Task: estimate the SOGGA result for As2SbTe6Tl3 in C2/m.
Answer: enthalpy of formation -0.12 eV atom⁻¹

Task: estimate the HSE06+D3(BJ) result for the neutral Se vacancy (V(Se)) (site 1 of 3) in Pt5S4Se3Te3 in P1 (supercell of 30 atoms).
Answer: near-Fermi-level density of states (DOS, window half-width ≈ 0.4 eV) 0.175 states/eV per atom

Q: What does r²SCAN give for CGe7Si8 in Pm?
A: The near-Fermi-level density of states (DOS, window half-width ≈ 0.4 eV) is 0.059 states/eV per atom.

Q: What does BEEF-vdW give for Sb substituting for Mn (Sb(Mn)) in GeMnNa2O4 in Pc (sublattice concentration 1/4) (remark: doubtful: it includes the strain energy of another functional's geometry)?
A: The substitution energy is 3.18 eV.